Computed values

* Mn2(SO4)3 in P-1: r2SCAN+U formation energy from the elements -1.67 eV/atom [measured: Mn2(SO4)3 (phase not stated): formation enthalpy = -635 kcal/mol (298 K)]